DFT results

When MoNiP₈ in P3̄1c is calculated with r2SCAN meta-GGA, the electron occupation of the 4d subshell per molybdenum atom is 5.6, the mean energy of the filled molybdenum 4d states measured from the Fermi level is -2.80 eV, the electron occupation of the 3d subshell per nickel atom is 8.7, the mean energy of the filled nickel 3d states measured from the Fermi level is -3.35 eV, the electron occupation of the 3p subshell per phosphorus atom is 3.4 and the mean energy of the filled phosphorus 3p states measured from the Fermi level is -5.11 eV.
We ran r2SCAN meta-GGA on NiAl₆Ge₂ in P6̄2m and found that its electron occupation of the 4p subshell per germanium atom is 3.0 and its mean energy of the filled germanium 4p states measured from the Fermi level is -4.06 eV.
We ran r2SCAN meta-GGA on CaRh₆SiAs₃ in P6̄m2 and found that its electron occupation of the 4d subshell per rhodium atom is 8.3, its mean energy of the filled rhodium 4d states measured from the Fermi level is -2.98 eV, its electron occupation of the 3p subshell per silicon atom is 2.7, its mean energy of the filled silicon 3p states measured from the Fermi level is -4.81 eV, its electron occupation of the 4s subshell per arsenic atom is 1.6 and its mean energy of the filled arsenic 4s states measured from the Fermi level is -12.28 eV.
When Sr₆AsN₂I₃ in C2/m is calculated with r2SCAN+rVV10, the electron occupation of the 5p subshell per iodine atom is 5.7 and the VBM-referenced center of mass of the occupied I 5p partial DOS is -3.50 eV.
We ran r2SCAN+rVV10 on BaPtCl6 in R-3m and found that its electron occupation of the 5p subshell per barium atom is 6.0, its VBM-referenced center of mass of the occupied Ba 5p partial DOS is -11.49 eV, its electron occupation of the 5d subshell per platinum atom is 8.0, its VBM-referenced center of mass of the occupied Pt 5d partial DOS is -3.55 eV, its electron occupation of the 3p subshell per chlorine atom is 5.4 and its VBM-referenced center of mass of the occupied Cl 3p partial DOS is -2.01 eV.
We ran r2SCAN+rVV10 on C₁₂H₆Cl₂N₄O₅ in P1̄ and found that its electron occupation of the 2p subshell per nitrogen atom is 2.3, its VBM-referenced center of mass of the occupied N 2p partial DOS is -6.46 eV, its electron occupation of the 3p subshell per chlorine atom is 5.0 and its VBM-referenced center of mass of the occupied Cl 3p partial DOS is -2.83 eV.
We ran r2SCAN+rVV10 on C₂₀H₁₄O₄ in P1̄ and found that its electron occupation of the 2p subshell per carbon atom is 2.7, its VBM-referenced center of mass of the occupied C 2p partial DOS is -4.95 eV, its electron occupation of the 1s subshell per hydrogen atom is 0.7, its VBM-referenced center of mass of the occupied H 1s partial DOS is -5.37 eV, its electron occupation of the 2p subshell per oxygen atom is 4.3 and its VBM-referenced center of mass of the occupied O 2p partial DOS is -4.16 eV.
When LuAl₃C₃ in P6₃/mmc is calculated with r2SCAN meta-GGA, the electron occupation of the 5d subshell per lutetium atom is 2.0, the electron occupation of the 4f subshell per lutetium atom is 14, the VBM-referenced center of mass of the occupied Lu 4f partial DOS is -4.07 eV, the electron occupation of the 3p subshell per aluminum atom is 1.5, the electron occupation of the 2p subshell per carbon atom is 3.8 and the VBM-referenced center of mass of the occupied C 2p partial DOS is -3.16 eV.
When K3Au5Pb in Imma is calculated with r2SCAN meta-GGA, the electron occupation of the 6p subshell per lead atom is 2.9 and the mean energy of the filled lead 6p states measured from the Fermi level is -2.48 eV.
When SrRh₄Si₄ in P4₂/nmc is calculated with r2SCAN meta-GGA, the electron occupation of the 4d subshell per rhodium atom is 8.5, the mean energy of the filled rhodium 4d states measured from the Fermi level is -3.37 eV, the electron occupation of the 3p subshell per silicon atom is 2.8 and the mean energy of the filled silicon 3p states measured from the Fermi level is -4.34 eV.
We ran r2SCAN meta-GGA on CsTa₃O₆(SeO₃)₂ in P3̄m1 and found that its electron occupation of the 2p subshell per oxygen atom is 4.9 and its VBM-referenced center of mass of the occupied O 2p partial DOS is -2.46 eV.
When InGa₅ in Immm is calculated with r2SCAN meta-GGA, the electron occupation of the 4p subshell per gallium atom is 2.0 and the mean energy of the filled gallium 4p states measured from the Fermi level is -3.90 eV.
We ran r2SCAN meta-GGA on Y₈Pt₃Se₄S in R3̄m and found that its electron occupation of the 3p subshell per sulfur atom is 4.7 and its mean energy of the filled sulfur 3p states measured from the Fermi level is -4.90 eV.
When Au₂ZnSb in C2/m is calculated with r2SCAN meta-GGA, the electron occupation of the 5p subshell per antimony atom is 3.5 and the mean energy of the filled antimony 5p states measured from the Fermi level is -3.51 eV.
When CeRuAl in Pnma is calculated with r2SCAN meta-GGA, the electron occupation of the 5d subshell per cerium atom is 2.5, the mean energy of the filled cerium 5d states measured from the Fermi level is -2.59 eV, the electron occupation of the 4f subshell per cerium atom is 1.1, the mean energy of the filled cerium 4f states measured from the Fermi level is -1.16 eV, the electron occupation of the 4d subshell per ruthenium atom is 7.4 and the mean energy of the filled ruthenium 4d states measured from the Fermi level is -2.36 eV.
When Y2Ga2GeSi in Amm2 is calculated with r2SCAN meta-GGA, the electron occupation of the 4s subshell per germanium atom is 1.3, the mean energy of the filled germanium 4s states measured from the Fermi level is -8.58 eV, the electron occupation of the 4p subshell per germanium atom is 2.9, the mean energy of the filled germanium 4p states measured from the Fermi level is -2.85 eV, the electron occupation of the 3p subshell per silicon atom is 2.9 and the mean energy of the filled silicon 3p states measured from the Fermi level is -2.93 eV.